Computed values

compound & case & method & remark & result \\
\hline
SiCO glass without hydrogen (carbon content 9 at.%, represented by Si$_{42}$C$_{10}$O$_{64}$) & reaction Si-C + HCl → Si-Cl + H-C of one molecule with one Si-C bond, at one 1.89 Å bond picked as typical, with the attacked Si bonded to 2 O and 2 C, and the leaving C to 4 Si at angles of 82°, 112° and 120° to the bond, with the molecule beside it, before it reacts & r2SCAN+rVV10 & the glass is a bond-switching model & distance from the attacked Si to the leaving C 1.89 Å; distance from the attacked Si to the molecule's Cl 6.08 Å; distance from the molecule's Cl to the transferred H 1.29 Å; distance from the leaving C to the transferred H 5.50 Å \\
amorphous SiOCN with 11 at.% H (Si$_{40}$O$_{40}$N$_{18}$C$_{10}$H$_{14}$ model) & reaction Si-C + HBr → Si-Br + H-C of one molecule with one Si-C bond, at one 2.03 Å bond picked for a low transition state, with the attacked Si bonded to 1 O, 1 N and 2 C, and the leaving C to 4 Si at angles of 99°, 115° and 116° to the bond, with the molecule beside it, before it reacts & r2SCAN+rVV10 & the glass is a bond-switching model & distance from the attacked Si to the leaving C 2.02 Å; distance from the attacked Si to the molecule's Br 3.94 Å; distance from the molecule's Br to the transferred H 1.45 Å; distance from the leaving C to the transferred H 3.66 Å \\
porous organosilica glass (SiCOH) with Me/Si = 2/3 (simulation cell: Si$_{27}$C$_{18}$O$_{45}$H$_{54}$) & reaction Si-CH3 + H2S → Si-SH + CH4 of one molecule with one Si-CH3 bond, at one 1.84 Å bond picked as typical, with the attacked Si bonded to O at 1.62, O at 1.62, O at 1.64 and C at 1.84 Å, and the leaving C to H at 1.09, H at 1.09, H at 1.09 and Si at 1.84 Å at angles of 111°, 111° and 111° to the bond, with the molecule beside it, before it reacts & r2SCAN+rVV10 & the glass is a bond-switching model & distance from the attacked Si to the leaving C 1.83 Å; distance from the attacked Si to the molecule's S 4.19 Å; distance from the molecule's S to the transferred H 1.34 Å; distance from the leaving C to the transferred H 4.14 Å \\
hydrogenated amorphous silicon carbide (SiC:H) with 42% H (modelled as Si40C44H60) & reaction Si-C + HBr → Si-Br + H-C of one molecule with one Si-C bond, at one 1.89 Å bond picked for a low product, with the attacked Si bonded to 4 C, and the leaving C to 1 H and 3 Si at angles of 84°, 113° and 116° to the bond, with the molecule beside it, before it reacts & r2SCAN+rVV10 & the glass is a bond-switching model & distance from the attacked Si to the leaving C 1.89 Å; distance from the attacked Si to the molecule's Br 5.75 Å; distance from the molecule's Br to the transferred H 1.43 Å; distance from the leaving C to the transferred H 5.65 Å \\